With RPBE, we obtain for titanium replacing aluminum at a Σ5 (210)[001] symmetrical tilt boundary in CsCl-structured RuAl (0.84 solutes per nm² of boundary) (remark: not checked against measurements; the solute's site lies off the boundary plane) a segregation energy relative to the equivalent site in bulk RuAl (negative if bound), most stable site of -0.01 eV.

Calculations on an O atom (bonded to 2 Ga and 1 Zn; 2.68 Å from the defect) at interstitial H (charge -1; as H on metal; nearest metals Ga at 1.6 Å, Zn at 2.1 Å, Ga at 2.9 Å, Zn at 3.0 Å and Zn at 3.3 Å) in amorphous Ga-Zn oxide (Ga:Zn = 1:1) with r2SCAN (remark: not checked against measurements; a learned potential made the glass; usually not the lowest form at this charge; without the cell's charged background, about 0.2 eV higher per unit of positive charge; with the core hole its sign may differ) yield an O 1s binding energy shift in the initial-state approximation, relative to the O mean in the pristine film of -0.02 eV and a ΔEB(O 1s, initial state) with respect to the same site in the defect-free cell of -0.28 eV.

With r2SCAN with semicore states, we obtain for an O atom (bonded to 2 In and 1 Zn at 2.06 to 2.11 Å) in amorphous InZnO_x (In/Zn = 2/1) (quenched structure 7, no defects) (remark: such values missed their lab check; a learned potential made the glass) an oxygen-17 quadrupolar coupling C_Q of -1.73 MHz.

With finite-field PBEsol, we obtain for those unreacted O-H bonds that were held in place (5 per cell) around the step O-SiH2I* + H2O → O-SiH2(OH)* + HI (earlier: SiH2I2 binds at O-H and loses I as HI) on hydroxylated α-cristobalite SiO₂(101) (single silanols, 4.9 OH/nm²) (lateral cell size 1.6 nm²) (remark: not checked against measurements; the product may have lower forms; each bond is taken as a local mode) a combined infrared band strength of their stretches following the step, for polarisation normal to the surface of 32 km/mol.

With ωB97X-D3(BJ), we obtain for the gas-phase proton-transfer reaction Pt(CH₃)₂(CO)₂ + HBr → Pt(CH₃)Br(CO)₂ + CH₄ an activation entropy at 298 K and 1 bar relative to the separated reactants on the singlet surface of -146.2 J/(mol K) and a vibrational zero-point component of Δ‡H on the singlet PES referenced to the separated reactants of 1.0 kJ mol⁻¹.

Calculations on N substituting for O near the a-Al₂O₃/a-InGa₃Zn₂O₈ interface (6.3 Å from interface 1 on the amorphous InGa₃Zn₂O₈ side) with HISS (remark: one site in one model; shallow levels aren't counted; includes a wider rearrangement of the stack; a more oxidized form may be more stable) yield a stable charge state q at EF = EV (amorphous InGa₃Zn₂O₈) of 5 e and a stable charge q with the Fermi energy at the amorphous InGa₃Zn₂O₈ conduction-band edge of -1 e.

Calculations on a Na adatom on Ag(111) with PBEsol (remark: the same calculation in r2SCAN+rVV10 missed its lab check on barriers) yield a hopping barrier along the easiest diffusion direction of 0.013 eV.

With DD-PBE0 on HSE06 geometries, we obtain for a vanadium-on-Hf substitution in zircon-type hafnium silicate (charge -1, spin 1, about Cs symmetry, nucleus: V with 7 O at 2.01 to 2.28 Å, part of the defect and with the most spin) (remark: not checked against measurements) a CQ(⁵¹V) of 8.31 MHz.

With r2SCAN, we obtain for P at the W(001)/TiN(001) coincidence interface (solute coverage 1 atom per 0.80 nm², 8:9 coincidence cell, 45° rotation, TiN strained -0.2% and -0.2%) (remark: this method missed its lab check; an idealized interface, with no sites tried inside the TiN) a Rice-Wang ΔW_sep per solute, solute retained on the cleaved W surface (< 0 embrittling) of -1.71 eV and a ΔW_sep per unit area, solute staying with the W slab on separation of -0.34 J/m².

Calculations on the gas-phase protonolysis AlH(CH₃)₂ + (CH₃)₃CNH₂ → AlH((CH₃)₃CNH)(CH₃) + CH₄ with ωB97M-V//ωB97X-D3(BJ) (remark: this method missed its lab check on activation energies) yield a ΔH‡(298 K) relative to separated reactants on the singlet surface of 12.6 kJ mol⁻¹.

Calculations on Re4 cluster adsorbed on monolayer WS₂ (non-reacted adsorption configuration) with r2SCAN+rVV10 (remark: this method missed its lab check; rests on an intact structure that is metastable against reacting with the surface) yield an energy difference between heaped or upright and flat-lying structures (former minus latter) of -1.18 eV.

Calculations on RuO(chd) adsorbed on Ru(10-15) precovered with 11.8 O per nm² (1.35 nm² cell, chd: 1,3-cyclohexadiene) with rev-vdW-DF2 (remark: this method missed its lab check on clean surfaces; the layer rearranges into a higher form than its reference, and a lower one may exist; an adsorbed state may be short-lived; the search may have missed a lower arrangement of the layer) yield an E_f (vs. Ru(s), CH₄(g), H₂O(g), H₂(g)) of 6.82 eV.

Calculations on interstitial oxygen in amorphous indium gallium zinc oxide (In:Ga:Zn = 4:1:1) (at a site where it rests at charge 0 as a peroxide ion, with O bonded to In at 2.32 Å, In at 2.35 Å, Zn at 2.49 Å, and O bonded to In at 2.24 Å, In at 2.27 Å, In at 2.62 Å) with r2SCAN (remark: a learned potential made the glass; not checked against measurements, and a related check on crystals missed; one site in one model; includes a lasting rearrangement of the glass) yield a (0/2-) transition level above the valence band of 0.82 eV.

Calculations on an O atom (bonded to 2 In and 1 Ga; 3.62 Å from the defect) at interstitial H (charge -1; as H on metal; nearest metals In at 1.9 Å, In at 1.9 Å, In at 2.4 Å, In at 3.1 Å and In at 3.2 Å) in amorphous InGaO_x (In/Ga = 3/1) with LAK on r2SCAN geometries (remark: such values missed their lab check; a learned potential made the glass; usually not the lowest form at this charge) yield an oxygen-17 quadrupolar coupling C_Q of 4.68 MHz.

Calculations on aqueous [Mn(C2HO4)(H2O)4]⁺ (octahedral, sextet, ligand bound by 2 carboxyl O, protonated at carboxyl O; ligand, in any protonation state: oxalate) with ωB97M-V/SMD//B3LYP-D4 with no outer waters yield a minimum WBI of the Mn–O bonds to the ligand's carboxyl donor atoms of 0.12, a largest manganese–carboxyl oxygen Wiberg bond order of 0.18, a min. Mn–O(aqua) Wiberg bond order (WBO) of 0.15 and a highest WBI among the Mn–H2O bonds of 0.16.

Calculations on an O atom (bonded to 1 In, 2 Ga and 1 Zn; 2.93 Å from the defect) at an O vacancy holding two H (charge +2; as one H on metal and a hydroxyl; the missing O was bonded to 1 In, 1 Ga and 1 Zn; nearest metals Ga at 1.7 Å, In at 2.3 Å, Zn at 2.4 Å, In at 3.3 Å and Zn at 3.4 Å) in non-crystalline In–Ga–Zn oxide with [In]:[Ga]:[Zn] = 2:1:2 with r2SCAN (remark: not checked against measurements; a learned potential made the glass; without the cell's charged background, about 0.2 eV higher per unit of positive charge; with the core hole its sign may differ) yield an O 1s binding energy shift in the initial-state approximation, relative to the O mean in the pristine film of 0.85 eV and a ΔEB(O 1s, initial state) with respect to the same site in the defect-free cell of 0.01 eV.

With LC-ωPBE-D3(BJ)/SMD//B3LYP-D4 with no outer waters, we obtain for the aqueous conversion of [Ru(C2O4)3]³⁻ (octahedral, doublet, ligand bound by 6 carboxyl O) to [Ru(C2O4)3(H2O)]³⁻ (octahedral, doublet, ligand bound by 5 carboxyl O) (balanced by liquid water; ligand, in any protonation state: oxalate) (remark: not checked against measurements) a standard free energy change ΔG° at 25 °C of 35.3 kJ mol⁻¹.

With PBEsol ΔSCF on r2SCAN+rVV10 geometries, we obtain for a surface Pt atom (bonded to 9 Pt, and to C of the adsorbate; 1.0 Å below the adsorbate-free surface's top heavy atom; one of 2 alike) beside the adsorbed product of the step Ru(dmbd)(CO)3 → C9H9O3Ru* + H* (Ru(dmbd)(CO)3 dissociates at a C-H bond of one of the diene's methyls; dmbd = 2,3-dimethylbutadiene) on Pt(111), with a quarter layer of O in fcc hollows (2×2) (coverage 0.94 per nm²) (remark: its lab check passed, but had no case like this; the program warned about the relaxation's electronic state; the product may have lower forms) a BE(Pt 4f7/2) relative to the Fermi edge with single-line experimental calibration of 71.26 eV and a Pt 4f7/2 core-level shift with respect to the substrate line of 0.19 eV.

With r2SCAN molecular dynamics, we obtain for the recoil ejection of As from the surface of bare In₀.₅Ga₀.₅As(110) slab (single MD trajectory, 7.593 eV outward normal recoil of As (2 As-Ga, 1 As-In surface bonds, depth 0.18 Å below the top atom), cell area 1.46 nm², 0 K) a normal kinetic energy of the As atom at 138.56 fs of 0.80 eV and a normal kinetic energy of the As atom at 174.14 fs of 0.60 eV.

Calculations on Hf on Ga's site next to a vacancy of Ga in beta-Ga2O3 in C2/m (on the Ga site with 4 O neighbours at a mean 1.84 Å and the Ga site with 4 O neighbours at a mean 1.84 Å, net spin 2 μB at charge +2 and 1 μB at charge +1) with HISS (remark: one charge is never the lowest (negative U); the pair isn't bound at some charges; the carrier changes its orbital on the way; one vibration describes it poorly; the host also self-traps holes; such barriers missed their lab check, and real ones can be far lower) yield a Marcus-theory energy barrier to hole capture, initial charge +1 of 0.02 eV.

Calculations on an O atom (neighbours Ga at 1.82 Å (which has 4 O), Zn at 1.99 Å (4 O), In at 2.09 Å (5 O); 2.85 Å from the defect) at an O vacancy (charge +2; the missing O was bonded to 2 In and 1 Ga; nearest metals In at 2.2 Å, Ga at 2.9 Å, Zn at 3.2 Å, In at 3.4 Å and Ga at 3.8 Å) in amorphous In-Ga-Zn oxide (In:Ga:Zn = 2:1:1) with LAK with a full core hole on r2SCAN geometries (remark: such values missed their lab check; a learned potential made the glass) yield an O K-edge absorption onset shift relative to the same atom without the defect of -0.54 eV and an O K-edge absorption centroid shift relative to the same atom without the defect of 0.00 eV.

Calculations on hafnium carbide (HfC) in Fm3̄m (stretched along [111], otherwise unconstrained) with RPBE yield a true tensile stress at 15% strain of 53.0 GPa.

With binary-encounter-Bethe (BEB) theory on Hartree-Fock orbitals with an ωB97M-V threshold, we obtain for gaseous AlMe(OMe)2 (name: dimethoxo(methyl)aluminium) (remark: this method missed its lab check) a maximum total electron-impact ionization cross section of 14.1 Å².

With r2SCAN on a learned potential's geometries, we obtain for one additional O atom incorporated in an amorphous W₆₄B₂₀N₁₆ matrix (avg. across cells) (remark: an unconverged hop may be higher; a learned potential made the glass) a mean hop length along the easiest endless path of 1.3 Å.